DFT (r2SCAN) run on AlN [#186], ordered Bi-for-N substitution (1 per 8 N sites), hexagonal wurtzite, P3m1-symmetric Al₈N₇Bi cell with no net charge, shear deformation in the (101̄0)[1̄21̄0] system, otherwise stress-free finished: shear-induced dilatation at 1.4% shear strain = 0.0 %, shear-induced dilatation at 3.5% shear strain = 0.0 %, shear-induced dilatation at 7% shear strain = -0.1 %, shear-induced dilatation at 10.5% shear strain = -0.2 %, shear-induced dilatation at 12.2% shear strain = -0.3 %, shear-induced dilatation at 14% shear strain = -0.4 %
DFT (r2SCAN) run on TiSi₂ (Strukturbericht C54), (101) twin boundary, Co on Si site, lowest-energy configuration, one solute atom per 0.80 nm² of boundary, a the shortest and c the longest lattice vector finished: distance from the Co solute to the nearest Si atom = 2.36 Å, distance from the Co solute to the nearest Ti atom = 2.57 Å, atoms-in-molecules (AIM) charge of the Co solute atom = -0.39 e, Hirshfeld magnetic moment of the Co solute = 1.55 μB, site volume of the Co solute from Voronoi tessellation = 13.1 Å³
HSE06 on r²SCAN geometries run on In₂O₃ with an amorphous structure, In atom (bonded to 4 O and 1 H; to 5 O without the defect; 1.96 Å from the defect) at interstitial H (charge -1; as H on metal; nearest metals In at 1.9 Å, In at 2.0 Å, In at 2.9 Å, In at 3.3 Å and In at 3.4 Å) (remark: such values missed their lab check, which had only other elements; a learned potential made the glass; the structure isn't a minimum in HSE06; usually not the lowest form at this charge; the sign means little, as η is near 1) finished: C_Q(¹¹⁵In) = 229 MHz
DFT (r2SCAN) run on amorphous InZnO_x (In/Zn = 1/5), Zn atom (bonded to 4 O; 3.22 Å from the defect) at an O vacancy holding one H (charge +1; as H on metal; the missing O was bonded to 1 In and 3 Zn; nearest metals Zn at 2.0 Å, Zn at 2.2 Å, In at 2.6 Å, Zn at 2.7 Å and Zn at 3.2 Å) (remark: not checked against measurements; a learned potential made the glass; without the cell's charged background, about 0.2 eV higher per unit of positive charge; with the core hole its sign may differ) finished: initial-state chemical shift of the Zn 1s binding energy from its mean in the defect-free film = 0.19 eV, change in the atom's initial-state Zn 1s binding energy on introducing the defect = -0.12 eV
HISS run on N_O defect near the interface between amorphous HfO₂ and the amorphous InGaZn₄O₇ beneath it, site with 1 Ga and 3 Zn neighbors in amorphous InGaZn₄O₇, 2.9 Å away from interface 2 (remark: one site in one model; shallow levels aren't counted; includes a wider rearrangement of the stack; a more oxidized form may be more stable; its depth differs with its charge) finished: stable charge state at the VBM of amorphous InGaZn₄O₇ = 5 e, stable charge state with the Fermi level at the conduction band minimum of a-InGaZn₄O₇ = -1 e
r²SCAN ΔSCF on r²SCAN+rVV10 geometries run on bare β-Ga2O3(010), N atom (in H8NSi3; bonded to 3 Si, and to Ga of the surface) of reacted trisilylamine (split into H8NSi3 (on Ga and O) and H (on Ga)), coverage 0.73 per nm² (remark: its lab check passed, but had no case like this; the surface is metastable, as it has a lower form; other products may be lower) finished: N 1s binding energy (referenced to the vacuum level of the adsorbate-free surface, calibrated to one measured line) = 404.99 eV
RPBE on r²SCAN geometries run on Al₂Cu [#140], platinum diffusion by exchange with a vacancy, from Pt_Al plus V_Al, ground-state pair has Pt moved to the Cu sublattice, rich-limit chemical potentials from the elements or vanishing vacancy formation energy, competing compounds neglected (remark: the same calculation in r2SCAN missed its lab check; diffusion in real samples may be far faster) finished: E_a for diffusion, equilibrium c_v, Cu-rich = 1.54 eV, E_a for diffusion, equilibrium c_v, Al-rich = 1.77 eV
DFT (PBEsol) run on amorphous solid Ru₇₂Mo₁₈N₁₀, quenched from the melt (remark: a learned potential made the glass) finished: density of states at the Fermi energy N(E_F) = 0.85 states/(eV atom)
LAK on r²SCAN geometries run on amorphous InGaO_x (In/Ga = 2/1), 24 Ga atoms, melt-quench model no. 5, without defects (remark: such values missed their lab check; a learned potential made the glass) finished: absolute gallium-71 quadrupolar coupling C_Q averaged over all gallium atoms = 18.2 MHz, ⁷¹Ga QCC C_Q (mean magnitude over the 10 atoms with oxygen coordination number 4) = 20.2 MHz, ⁷¹Ga QCC C_Q (mean magnitude over the 13 atoms with oxygen coordination number 5) = 17.1 MHz
ωB97M-V//r²SCAN+rVV10 run on ScF3(100) at its fivefold site, ligand transfer F* + SiBr4 → Br* + SiFBr3, which hands Br to a top Sc atom (originally bonded to 5 F), 1.62 nm² cell (remark: not checked against measurements) finished: E_ads of the reactant prior to reaction (more negative = stronger binding) = -0.76 eV, E_rxn, isolated reactants to isolated products = -0.62 eV, final-state energy before desorption, relative to the separated reactants = -1.02 eV, desorption energy (E_des) of the gas-phase product = 0.40 eV
DFT (r2SCAN) run on extra Ir atom in densified amorphous SiO₂, charge state -1, averaged over the lowest-energy site in each cell (remark: the glass is a bond-switching model) finished: atoms-in-molecules (AIM) charge on Ir = -0.79 e, N↑ − N↓ = 0.0 μB
hybrid DFT (HSE06) run on Cu_Ga defect near the interface between amorphous SiO₂ and the amorphous InGaZnO₄ beneath it, depth in a-InGaZnO₄ = 2.8 Å, relative to interface 1 (remark: one site in one model; one charge is only metastable; the glass itself may hold the carrier; includes a wider rearrangement of the stack) finished: E_t − E_v (-1/-2), a-InGaZnO₄ = 2.97 eV